Computed values

Calculations on TbMgAl6 (Fm-3m) with r²SCAN yield a mass density of 3.92 g/cm3, a formation energy with respect to competing phases of 72 meV per atom and a DOS(E<sub>F</sub>) of 0.31 per eV per atom.